First-principles data

1. CoPtGe2 (space group #11), Au substitutional on Co, 1 in 8: PBEsol density of electronic states g(E) within roughly 0.4 eV on either side of the Fermi level 0.331 states/eV per atom
2. In3Ga2ScN6 (space group #25): vdW-DF3-opt2 (remark: doubtful: it includes the strain energy of another functional's geometry) mixing enthalpy with respect to Pmm2 Ga5ScN6 and Pmm2 In5ScN6 21.99 meV per atom
3. TaNb3C5 (space group #8): PET-OMat-S (machine-learned potential) bulk modulus K 237 GPa
4. LaLu3O4Bi4S8 (space group #107): r2SCAN+D3(BJ) atomic volume 21 Å³ per atom